First-principles data

lanthanum dititanate (La2Ti2O7) [#12], (110) surface plane, 11.6 Å thick / vdW-DF-cx / electron affinity 1.8 eV
aluminum niobate (AlNbO4) [#13], (001) surface plane, 7.3 Å thick / DFT-PBEsol / electron affinity 4.0 eV
F6 In1 Mn1 V1 [#149], (11-20) surface plane, 5.5 Å thick / HISS / electron affinity 2.2 eV
SiSe2 [P-4m2], sheet, 1 layer / r2SCAN+D3(BJ) / electron affinity 3.6 eV